MACE-MPA-0 (machine-learned potential) predicts that AsIn₆P₅ (#156) has a lowest zone-center optical phonon frequency (negative if imaginary) of 31.77 cm⁻¹.
HSE06@PBE predicts that a 2D slab of Bi₃Ge₂SbTe₈ has a calculated E_gap of 1.31 eV.